| Formula | Case | Theory | Remark | Absolute height of the 1st of 3 peaks in the oxygen K-edge absorption spectrum [Mb] | Maximum cross-section σ_max of O K-edge absorption peak 2 of 3 [Mb] | σ_abs at the 3rd of 3 O K-edge peaks [Mb] |
|---|---|---|---|---|---|---|
| InGaZnO4 in a low-density amorphous state at 5.24 g/cm³ | O atom (neighbours Zn at 1.84 Å (which has 3 O), Ga at 1.86 Å (4 O), Zn at 1.90 Å (4 O); 3.05 Å from the defect) at an O vacancy (charge +2; the missing O was bonded to 2 Ga and 1 Zn; nearest metals Zn at 2.8 Å, Ga at 3.0 Å, Ga at 3.1 Å, Ga at 3.1 Å and Zn at 3.1 Å), broadened by 1 eV, energy scale aligned to the experimental peak of ZnO | r2SCAN with a full core hole | not checked against measurements; a learned potential made the glass; includes a lasting rearrangement of the glass | 1.18 | 0.52 | 0.49 |